First-principles data

| Formula | Symmetry | Theory | Remark | Energy of formation [eV per atom] |
|---|---|---|---|---|
| orthorhombic AuCs2I | Cmcm | DFT-HSE06 | doubtful: it relaxed to a cell whose proportions differ from the given one's by over 8% | -1.0 |
| Re4S5Se3 | P3m1 | DFT (LDA) | doubtful: it includes the strain energy of another functional's geometry | -0.3 |
| orthorhombic ZnCoZr | Cmcm | DFT-PBEsol | - | -0.4 |
| Ga3Al2N2As3 | R3m | SevenNet-l3i5 (machine-learned potential) | - | -0.2 |
| tetragonal Zn2PdMg3 | P4/mmm | DFT (LDA) | doubtful: it includes the strain energy of another functional's geometry | -0.3 |
| monoclinic CaAsO2Cl | P21/m | DFT-PBEsol | - | -2.1 |
| orthorhombic V2TiC2 | Immm | DFT-HSE06 | - | -0.8 |
| orthorhombic Ir4CaSrGe4 | Cmmm | DFT-PBEsol | - | -0.7 |
| rhombohedral Pb3SnS3Se | R3m | DFT (LDA) | - | -0.6 |
| orthorhombic Pt3AlTa | Cmcm | SevenNet-0 (machine-learned potential) | - | -0.8 |
| rhombohedral NbB3 | R-3m | WC | - | -0.4 |
| rhombohedral NiB4 | R-3m | MACE-MPA-0 (machine-learned potential) | - | 0.0 |
| Zr2TaSe4Te2 | P3m1 | DFT (LDA) | doubtful: it includes the strain energy of another functional's geometry | -1.0 |
| cubic AlBaF6 | Fm-3m | DFT-r2SCAN | - | -3.4 |
| monoclinic Li3AsSe3S | Cm | DFT-HSE06 | - | -0.8 |
| orthorhombic Al3PtRhRu | Amm2 | PET-OMAD-S (machine-learned potential) | - | -1.0 |
| hexagonal Ta4Sr2Ca5BaO18 | P-6 | DFT-r2SCAN | - | -3.3 |
| Be2CdZnSe4 | P3m1 | AM05 | doubtful: it includes the strain energy of another functional's geometry | -0.6 |
| cubic In3Ca | Fm-3m | DFT-PBEsol | - | -0.3 |
| tetragonal ZnPtRhHf | I-4m2 | DFT-HSE06 | - | -1.1 |
| CaYSeS | R3m | BLYP | - | -2.0 |
| trigonal HgNaKF6 | P312 | SOGGA | - | -1.7 |
| tetragonal K2RbFrOBr2 | I4mm | DFT-PBEsol | - | -1.5 |
| orthorhombic Co3SrBaO5 | Amm2 | DFT-r2SCAN | doubtful: it relaxed to a cell whose proportions differ from the given one's by over 8% | -1.8 |